Calculated properties

DFT-HSE06 run on an O vacancy with added 2 F near the interface of monoclinic HfO2(001) on amorphous SiO2, 0.2 Å into the monoclinic HfO2 from interface 1 (remark: one site in one model; shallow levels aren't counted; includes a wider rearrangement of the stack) finished: stable charge with the Fermi level at the VBM of monoclinic HfO2 = 0.00 e, stable charge with the Fermi level at the CBM of monoclinic HfO2 = -2 e